Calculated properties

Mg3Ga3Sn (Cmmm) by DFT-r2SCAN => permittivity at 633 nm (ε1) -26, permittivity at 633 nm (ε2) 18
SrGa<sub>2</sub>Br<sub>6</sub> (R3) by r²SCAN+rVV10 => mean Bader basin volume (Sr) 20.3 Å³, mean Bader basin volume (Ga) 15.9 Å³, mean Bader basin volume (Br) 40.7 Å³
ScMgRu (Cmcm) by DFT-r2SCAN => reflectance (450 nm) 49 %, reflectance (550 nm) 49 %, reflectance (633 nm) 52 %, reflectance (650 nm) 52 %
C<sub>15</sub>H<sub>11</sub>F<sub>3</sub>N<sub>2</sub>O<sub>2</sub>Pd (Cc) by r²SCAN+rVV10 shifted to the HSE06 gap => refractive index at long wavelengths 1.81, electronic permittivity 3.29, refractive index at 589 nm 1.88, birefringence at long wavelengths 0.111, birefringence at 589 nm 0.107, Abbe number 15